Computed values

C6H10EuN3O11P2 (C2/c); HSE06; computed Eg 2.99 eV
monoclinic Cs2RbPaS4 (P2/m); r2SCAN+rVV10; computed min. direct gap 1.85 eV; computed band-gap energy (incl. SOC) 1.53 eV